Calculated properties

r²SCAN+rVV10 with HSE06 band edges predicts that Sb replacing Sn in As₆Ca₅Sn₂ [Pbam] has a zero phonon line (hole capture at charge 0) of 0.50 eV, a relaxation energy (hole capture at charge 0) of 0.23 eV, a mean phonon energy (hole capture at charge 0) of 21 meV, a lower bound on the Huang Rhys factor (hole capture at charge 0) of 10.8, a classical barrier to nonradiative capture (hole capture at charge 0) of 0.08 eV and an emission peak if radiative (hole capture at charge 0) of 0.27 eV.
r²SCAN with HSE06 band edges gives a Si antisite on the Mg site in forsterite (dimagnesium silicate) [Pnma] (4c (0.22, 0.25, 0.49)) (remark: further charges may be stable) a zero phonon line (hole capture at charge 0) of 4.78 eV, a relaxation energy (hole capture at charge 0) of 1.94 eV, a mean phonon energy (hole capture at charge 0) of 66 meV, a lower bound on the Huang Rhys factor (hole capture at charge 0) of 29.3, a classical barrier to nonradiative capture (hole capture at charge 0) of 1.04 eV and an emission peak if radiative (hole capture at charge 0) of 2.84 eV.